Simulation summary

With optB88-vdW, we obtain for NiAs-type NiBi [P63/mmc] (+1% uniaxial strain along [0001]) an atomic volume of 19.9 Å³ per atom.
With PBEsol, we obtain for Sr2CeSnO6 [P4/mmm] (at p = 6 GPa) a relative change in volume ΔV/V0 of -3.905 %.